Simulation summary

| Compound | Space group | Method | Result |
|---|---|---|---|
| MgCu | #194 | r2SCAN | crystallographic density Dx 4.72 g/cm³; E_compound − E_competing phases 27 meV atom⁻¹; atomization energy per atom 2.89 eV per atom; density of states at the Fermi energy 0.31 per eV per atom |
| Ag2HgSnSe3S | Cm | r²SCAN+rVV10 | calculated lowest direct bandgap 0.12 eV |
| RbGa2Ge | #139 | r²SCAN+rVV10 | G 10 GPa; Young's modulus (Y) 27 GPa |
| ScAlTeS2 | #12 | HSE06+D3 | calculated lowest direct bandgap 2.88 eV; crystallographic density Dx 3.66 g/cm³ |